| crystal | space group | case | functional | remark | result |
|---|---|---|---|---|---|
| alpha-germanium telluride | - | carbon interstitial | HSE | a lower state may be missing; this method missed its lab check | highest stable charge 0.00 e; lowest stable charge -2 e |
| gaseous SiOI⁻ | - | singlet, anion of: iodooxosilicon | ωB97X-D3(BJ) | - | Hirshfeld charge on the Si atom 0.05 e; Hirshfeld charge on the O atom -0.55 e; Hirshfeld charge on the I atom -0.50 e |
| yttrium-doped wurtzite Al0.67Sc0.33N (16.7% of cation sites) | - | stress-free, Al24Sc16Y8N48 SQS supercell, one configuration | HSE | the same calculation in r2SCAN+rVV10 missed its lab check | electromechanical coupling kt² 27.7 % |
| beta-silicon nitride | #176 | antimony-on-nitrogen substitution, charge +1, spin 1/2, on the N site with 3 Si at a mean 1.74 Å, about Cs symmetry, nucleus: Sb with 3 Si at 2.41 to 2.61 Å and 2 N at 2.69 Å, part of the defect and with the most spin | PBEsol on HSE06 geometries | this charge is never the stable one | quadrupole coupling eQVzz/h of ¹²¹Sb -375 MHz; net spin on the atom (in its Voronoi cell) 0.323 electrons |